{"compound": "α-Ga₂O₃ (R-3c) with Ce/(Ce+Ga) = 3.12% (1.3×10²¹ cm⁻³)", "system": "without spin-orbit coupling, periodic arrangement of neutral dopant atoms, undoped bulk r2SCAN cell dimensions", "method": "DFT (r2SCAN)", "remark": "not checked against measurements; dopant states pin the Fermi level, so the carrier count is an estimate; the valence band edge is ill-defined", "mean energy of the second-lowest majority-spin Ce f level in the conduction band (above the valence band edge) [eV]": 5.33, "bottom of the second-lowest majority-spin Ce f level in the conduction band (above the valence band edge) [eV]": 5.25, "top of the second-lowest majority-spin Ce f level in the conduction band (above the valence band edge) [eV]": 5.46, "filling of the second-lowest majority-spin Ce f level in the conduction band [%]": 0.0, "share on Ce of the second-lowest majority-spin Ce f level in the conduction band [%]": 90}